We ran r²SCAN on the (310) surface of ZnNiCr4Te8 (F-43m) and found that its work function is 5.02 eV. When cubic Ru₃WB (Pm-3m, No. 221) is calculated with r²SCAN, the formation energy is 0.09 eV/atom. When hexagonal Mn₃MgBa₂N₄ (P-6m2, No. 187) is calculated with r²SCAN, the density is 5.73 g/cm³, the cohesive energy is 3.96 eV/atom and the states at Fermi level is 0.269 per eV per atom. When Cu4HfO4 (P21/c) is calculated with r²SCAN, the volume is 12.9 Å³/atom. We ran r²SCAN+rVV10 on MgSnSe (P3m1) and found that its density is 4.15 g/cm³, its energy above competing phases is 185 meV/atom and its cohesive energy is 3.46 eV/atom. In the lab, BiVO4 (pucherite, Pbcn) shows a density of 6.63 g/cm³ (calculated from unit cell, X-ray). We ran r²SCANh on orthorhombic bismuth orthovanadate (Ama2, No. 40) and found that its calculated least direct gap is 4.00 eV, its density is 5.03 g/cm³ and its energy above competing phases is 145 meV/atom. We ran r²SCAN on Fe5Si2S (I4/mmm) (remark: the magnetic order is undecided) and found that its net magnetic moment is 1.14 μB/atom. When VZn3 (P4/mmm) is calculated with r²SCAN, the bulk modulus is 104 GPa. When TiZnSn6 (P3) is calculated with r²SCAN, the largest atomic moment is 1.12 μB, the magnetisation is 0.01 T and the size of the spin polarisation at Fermi level is 28 %. We ran r²SCAN+DMFT at 600 K with a fixed double counting, paramagnetic on hexagonal Mn₆Si₂B (P-62m, No. 189) (double counting: fixed, kelvin: 600) and found that its paramagnet's gap by DMFT is 0.0 eV and its largest instantaneous local moment along one axis by DMFT is 2.76 μB. When Zn2Sb2S5 (Pba2) is calculated with r²SCAN+rVV10, the formation energy is -0.52 eV/atom. We ran r²SCAN on a (10-1)-oriented monoclinic HgCuO₂ surface (P2₁/c, No. 14) and found that its surface energy is 0.64 J/m2. We ran HSE06 on cubic Ni₃B₇O₁₃Br and found that its calculated band gap is 4.56 eV. When hexagonal Ga₃YN₄ (P6₃mc, No. 186) is calculated with r²SCAN, the formation energy is -0.83 eV/atom. We ran r²SCAN+rVV10 on the (301) surface of MgTe (P42/mnm) (remark: perhaps lowered by a distortion) and found that its surface energy is 0.38 J/m2. We ran r²SCAN on hexagonal La₅Si₃O (P6₃/mcm, No. 193) and found that its volume is 25.9 Å³/atom. We ran r²SCAN+rVV10 on monoclinic Hf₄S₅ (Cm, No. 8) and found that its volume is 18.5 Å³/atom. When orthorhombic RuFeCaO₄ (Pmc2₁, No. 26) is calculated with r²SCAN+U, the volume is 10.8 Å³/atom. When tetragonal ZnRhTa₂ (P4/mmm, No. 123) is calculated with r²SCAN, the volume is 15.8 Å³/atom. When orthorhombic indium monobismuthide (Pnnm, No. 58) is calculated with r²SCAN+rVV10, the density is 7.52 g/cm³, the energy above competing phases is 36 meV/atom, the cohesive energy is 2.60 eV/atom and the states at Fermi level is 0.06 per eV per atom. We ran r²SCAN on orthorhombic GaAuTi₂ (Pmmn, No. 59) and found that its density is 9.20 g/cm³, its energy above competing phases is -10 meV/atom, its cohesive energy is 4.42 eV/atom and its states at Fermi level is 0.47 per eV per atom. We ran r²SCAN+rVV10 on monoclinic RuY₃Sb₆ (P2₁/c, No. 14) and found that its formation energy is -0.85 eV/atom. When orthorhombic RuScAu₂O₆ (Imma, No. 74) is calculated with r²SCAN, the formation energy is -1.34 eV/atom. We ran r²SCAN on petzite (AuAg₃Te₂) and found that its net magnetic moment is 0.00 μB/atom. We ran r²SCAN on monoclinic InGdO₂ (C2/m, No. 12) and found that its volume is 16.3 Å³/atom. When Mn3C (Pnma) is measured, the formation enthalpy is -3.6 kcal/mol (298 K). When Mn3C (P6322) is calculated with r²SCAN, the formation energy is -0.02 eV/atom. When Rb3Cr2Se4 (C2/c) is calculated with r²SCAN+rVV10, the volume is 31.4 Å³/atom. We ran HSE06 on AgInF4 (R-3m) and found that its calculated band gap is 2.82 eV. We ran r²SCAN on AgScIr2O6 (P-1) and found that its volume is 11.5 Å³/atom. We ran r²SCAN on trigonal Sn₂Mo₃Ti (P-3m1, No. 164) and found that its density is 9.19 g/cm³, its energy above competing phases is 265 meV/atom, its cohesive energy is 4.55 eV/atom and its states at Fermi level is 0.86 per eV per atom. When tetragonal Al₂MgSe₄ (I-4, No. 82) is calculated with AFQMC on cohesion (with the RPA's size correction), the cohesive energy by AFQMC is 3.95 eV per atom and the share of the cohesive energy that comes from correlation is 34 %. We ran r²SCAN on orthorhombic CoTaB₂ (Cmcm, No. 63) and found that its formation energy is -0.60 eV/atom.